Simulation summary

fcc Fe (Fm-3m), -0.5% uniaxial strain along [110] by r2SCAN (remark: doubtful: the cells may be in different spin or electronic states, so their differences needn't come from the stated change) => shortest distance from Fe to its first shell of neighbours 2.448 Å
FeAgO4 (I-4), +1.6% biaxial strain in the (100) plane by r2SCAN (remark: doubtful) => shortest distance from Fe to its first shell of neighbours 1.640 Å, longest distance from Fe to its first shell of neighbours 1.641 Å
hexagonal ScFe5 (P6/mmm), under +4.5% shear between [1-100] and [11-20] by r2SCAN (remark: doubtful) => shortest distance from Fe to its first shell of neighbours 2.418 Å
Ti12FeCo3 (C2/m) by r2SCAN => shortest distance from Fe to its first shell of neighbours 2.494 Å, longest distance from Fe to its first shell of neighbours 2.674 Å
monoclinic FePd4Ni4 (C2/m) by PBEsol => shortest distance from Fe to its first shell of neighbours 2.577 Å, longest distance from Fe to its first shell of neighbours 2.679 Å